Within BEEF-vdW on rescaled rev-vdW-DF2 geometries, interstitial carbon just below the silicon-terminated (111) surface of C54-phase TiSi2 (axes a < b < c, 1.5 C atoms/nm², most stable site up to 2.15 Å deep) (remark: the same calculation in rev-vdW-DF2 missed its lab check on pure metals; the clean surface is partly reconstructed; a host atom moved far off its site; reference state: a host atom moved far off its site) is found to have an energy relative to C on the surface of 0.86 eV.